## rhombohedral LuBiTe3 in No. 160
r2SCAN+rVV10 shifted to the HSE06 gap results
refractive index at 589 nm (across c): 4.48
refractive index at 589 nm (along c): 4.75

## CsTlPaBr6 in P-31c
r2SCAN+rVV10 shifted to the HSE06 gap results
refractive index at 589 nm (across c): 1.81
refractive index at 589 nm (along c): 1.77